Compound	System	Functional	Remark	Harmonic wavenumber [cm-1]
otherwise hydrogen-saturated 2×1 silicon (001) surface	band of the Si-B stretch of BH2 bonded to Ge and Si (mixed with the skeletal bend at Ge bonded to B and two Si; motion of the slab's own bonds; one mode per cell) at the reacting site after the step BH3(g) → BH2* + H* (at the two atoms of one dimer (bare Si and bare Ge)), in-plane cell area of 2.4 nm²	rev-vdW-DF2	the product may have lower forms	473
amorphous SiO₂ surface with 4.1 OH groups per nm²	gain peak (mostly the bend of CH bonded to two C) in the infrared difference spectrum (after less before, reacting groups only, field normal to the surface, 20 cm-1 line width) of the step O-H* + SiPh(OMe)3 → O-SiPh(OMe)2* + MeOH, in-plane cell area of 1.5 nm²	r²SCAN+rVV10	such values missed their lab check in r2SCAN+rVV10; one small patch, and a learned potential made the glass; the product may have lower forms	1460